Simulation summary

Formula; Space group; Method; Formation energy [eV/atom]
SrAg2SiS4; I222, #23; PBEsol; -0.90
Pb3Si4; R-3m, #166; PET-MAD-S 1.6 (machine-learned potential); 0.40